First-principles data

Calculations on one Ne atom in amorphous GeSe2 (at one cell's lowest site, centred 3.36 Å from the nearest atom of the undisturbed glass, closest contact Ne to Se 3.37 Å, at rest) with r2SCAN+rVV10 (remark: a learned potential made the glass) yield a net charge on the Ne atom by Bader partitioning of -0.03 e, a displacement of the most displaced atom of the amorphous host of 0.03 Å and a glass deformation energy E_def of 0.00 eV.